DFT results

PW6B95-D3(BJ)//ωB97X-D3(BJ) run on intermediate of the gas-phase ligand exchange Cu(Me-amd) + Al(CH3)3 → Cu(CH3) + Al(Me-amd)(CH3)2, singlet, with both the old and the new bonds; Me-amd: N,N'-dimethylacetamidinate (remark: not checked against measurements) finished: H(298 K) − ΣH(free reactants, 298 K) = -244.1 kJ/mol
rev-vdW-DF2//r²SCAN+rVV10 run on bare Ru(0001) slab, HfCl4 adsorbed on a full inhibitor layer of ethanethiol (bound by EtSH → C2H5S* + ½ H2; 6.3 per nm²), slab cell with a surface area of 1.57 nm² (remark: not checked against measurements) finished: molecular adsorption energy (negative if bound) = -0.27 eV
HSE06+D3(BJ)//r²SCAN+rVV10 run on single Au adatom on bare α-quartz SiO2(0001), closed by siloxane bridges (remark: the same calculation in r2SCAN+rVV10 missed its lab check on metal adatoms) finished: ΔE_ads from the free atom (negative = exothermic) = -0.259 eV
r2SCAN run on glassy InGaZnO4, Zn atom (bonded to 5 O; 3.80 Å from the defect) at an O vacancy (charge 0; the missing O was bonded to 1 In, 1 Ga and 1 Zn; nearest metals In at 1.6 Å, Ga at 1.6 Å, Zn at 2.7 Å, Zn at 3.1 Å and Ga at 3.4 Å) (remark: not checked against measurements; a learned potential made the glass; with the core hole its sign may differ) finished: initial-state chemical shift of the Zn 1s binding energy from its mean in the defect-free film = 0.17 eV, initial-state chemical shift of the Zn 1s XPS binding energy from the same atom's defect-free value = 0.28 eV
r²SCAN-D4//ωB97X-D3(BJ) run on gas-phase dissociation Mg(NEt2)(OH) → Mg(OH) + NEt2 (remark: not checked against measurements) finished: energy required to break the bond at T = 0 K = 2.72 eV
r²SCAN+rVV10 run on Hf adatom on free-standing graphene with a 21.8° tilt grain boundary of pentagon-heptagon pairs, initial adsorption site, periodic layer of 96 atoms per supercell finished: electron work function at the surface on the atom's side = 4.16 eV
r²SCAN-D4//ωB97X-D3(BJ) run on gas-phase negative ion formation via e⁻ + GaH(OH)2 → Ga(OH)2⁻ + H (remark: not checked against measurements) finished: thermochemical threshold at 0 K = 1.30 eV
LDA run on P42/nmc-phase HfO2 with 6.25% Gd and 3.12% Si cation substitution, compensated by vacancies on 1.56% of the O sites, fully relaxed, single Hf29Gd2SiO63 SQS (remark: the same calculation in r2SCAN+rVV10 missed its lab check; the cell is held, and may deform if free) finished: mean static relative permittivity at constant strain = 35.8, lowest principal static κ at fixed strain = 22.7, intermediate principal low-frequency dielectric constant at constant strain, ionic plus electronic = 38.8, largest principal static relative permittivity ε^S = 45.9
HISS run on Sn_In defect near the interface between amorphous HfO2 and the amorphous In2O3 beneath it, d_int = 6.6 Å (in a-In2O3, from interface #1) (remark: one site in one model; shallow levels aren't counted) finished: Fermi-level-independent charge state in the band gap of amorphous In2O3 = 1 e
LC-ωPBE-D3(BJ)/SMD//B3LYP-D4 run on ethylenediamine-promoted Si–O bond hydrolysis of the SiO2 cluster model SiF3-OSiH3 in water, 3 added explicit waters, c(etchant) = 1 mol/L, associative path instead of the lowest path located (remark: this method missed its lab check; rough, as a constrained structure stands in for a saddle) finished: free energy of activation ΔG_act (25 °C, max. rise from reactants or any prior minimum) = 40.4 kJ/mol
PBEsol on rescaled r²SCAN geometries run on WSi2 (#139), freestanding 0.45-nm-thick (110)-oriented thin film, d = 2 ML, current parallel to [1-10], T = 300 K (remark: not checked against measurements) finished: G_ball/W = 4.58 G₀/nm, specific ballistic conductance Gb/A = 0.782 ×10¹⁵ S/m², area-normalized ballistic conductance relative to bulk = 5.68, conductivity relative to bulk at the same constant relaxation time = 2.58
scalar-relativistic r²SCAN run on isolated neutral Li–Br atom pair, lowest state found, referenced to the free atoms (remark: not checked against measurements) finished: pair potential V(r) at r = 0.1 Å = 7370.2 eV, pair potential V(r) at r = 0.125 Å = 5120.1 eV, pair potential V(r) at r = 0.15 Å = 3709.6 eV, pair potential V(r) at r = 0.2 Å = 2118.3 eV, pair potential V(r) at r = 0.25 Å = 1324.8 eV, pair potential V(r) at r = 0.3 Å = 893.6 eV
HSE06 on r²SCAN geometries run on amorphous In-Ga-Zn oxide (In:Ga:Zn = 1:1:4), O atom (neighbours Ga at 1.89 Å (which has 5 O), Zn at 2.04 Å (4 O), Ga at 2.08 Å (5 O), In at 2.25 Å (5 O); H at 2.21 Å; 2.21 Å from the defect) at interstitial H (charge 0; as H on metal; nearest metals Zn at 1.8 Å, Zn at 2.1 Å, Ga at 2.4 Å, Zn at 2.4 Å and Zn at 2.9 Å) (remark: a learned potential made the glass; this form is never the stable one in HSE06) finished: s-orbital spin population in the atom's PAW sphere = 0.004 electrons, p spin population ρp inside the atom's PAW sphere = 0.094 electrons
HSE06 run on F adatom on the Se side of free-standing monolayer Janus 2H-MoSSe (remark: such sites, shapes and spins missed their lab check) finished: vertical height of F above the outermost atomic layer of the monolayer, charge state 0 = 1.74 Å, net atomic charge of F from Bader analysis, charge state 0 = -0.60 e, N_↑ − N_↓ (q = -1) = 0.0 μB, nearest-neighbour F–Se distance in charge state -1 = 2.52 Å, vertical height of F above the outermost atomic layer of the monolayer, charge state -1 = 1.73 Å, net atomic charge of F from Bader analysis, charge state -1 = -0.78 e
scalar-relativistic r²SCAN run on an isolated pair of neutral He and Sc atoms, lowest electronic state found, spin-unrestricted finished: spin-squared expectation value ⟨S²⟩ at 2 Å = 1.29, spin-squared expectation value ⟨S²⟩ at 2.2 Å = 1.29, spin-squared expectation value ⟨S²⟩ at 2.4 Å = 1.27, spin-squared expectation value ⟨S²⟩ at 2.6 Å = 1.26, spin-squared expectation value ⟨S²⟩ at 2.8 Å = 1.24, spin-squared expectation value ⟨S²⟩ at 3 Å = 1.23
HSE06 run on zinc-blende AlP (F-43m), B on P's site (remark: a further charge may be stable) finished: upper limit of the stable charge-state range = 0.00 e, lower limit of the stable charge states = -2 e